Calculated properties

Formula	Space group	System	Functional	Remark	E_surf [J m-2]
Au2I3Br	P-1, no. 2	(101) facet	r2SCAN+rVV10	perhaps lowered by a distortion	0.18